First-principles data

According to LDA, BPSe4 (I-4) has a Debye temperature from elastic constants of 255.2 K.
In the lab, Co3LuB2 (P6/mmm) shows a Debye temperature of 476 K (calorimetric, specific heat). At the PBEsol level, Co3LuB2 (P6/mmm) shows a Debye temperature from elastic constants of 563.2 K.
At the PBEsol level, NbHfCSi (P4/mmm) shows a Debye temperature from elastic constants of 468.8 K.
According to PBEsol, In3PAsSb (Imm2) has a Debye temperature from elastic constants of 231.4 K.
According to PBEsol, Ir2Sb (Fm-3m) has a Debye temperature from elastic constants of 268.7 K.
At the PBEsol level, LiBGeS4 (I-4) shows a Debye temperature from elastic constants of 356.8 K.
According to LDA, Al2RuNi (P4/mmm) has a Debye temperature from elastic constants of 576.9 K.
At the PBEsol level, RhIrAl2 (P4/mmm) shows a Debye temperature from elastic constants of 436.6 K.
Experiment gives Re (P63/mmc) a Debye temperature of 416 K (low temperature). According to PBEsol, hcp Re (P63/mmc) has a Debye temperature from elastic constants of 401.4 K.
At the r²SCAN level, AlRhNi (P3m1) shows a Debye temperature from elastic constants of 467.8 K.
At the PET-OMAD-S (machine-learned potential) level, Al3N2P (Imm2) shows a Debye temperature from elastic constants of 744.3 K.
At the PBEsol level, VNbTi2N4 (Cmmm) shows a Debye temperature from elastic constants of 834.7 K.